Calculations on tetragonal CaF2 (P4/mmm) with r²SCAN yield a magnetic moment of 0.00 μB per atom.
With r²SCAN, we obtain for tetragonal Rh2TaSn (I4/mmm) a bulk modulus of 223 GPa.
With r²SCAN, we obtain for tetragonal Zr5B3 (I4/mcm) a formation energy of -0.36 eV per atom.
Calculations on monoclinic Co2Sb2O5 (P21/c) with r²SCAN+U+rVV10 yield a volume of 14.7 Å³ per atom.
With r²SCAN+rVV10, we obtain for cubic Mn5S8 (F-43m) a largest atomic moment of 3.91 μB, a magnetisation of 0.43 T, a size of the spin polarisation at Fermi level of 100 % and a lead of parallel spins over the best other order of -7 meV per magnetic atom.
Calculations on CdSnBr6 (R-3) with HSE06 yield a calculated least direct gap of 1.96 eV and a calculated band gap with spin-orbit coupling of 1.84 eV.
With r²SCAN, we obtain for Ti2ReCo (Fm-3m) a magnetic moment of 0.00 μB per atom.
Calculations on rhombohedral CaAc2AgAs3 (R3m) with r²SCAN+rVV10 yield a magnetic moment of 0.00 μB per atom.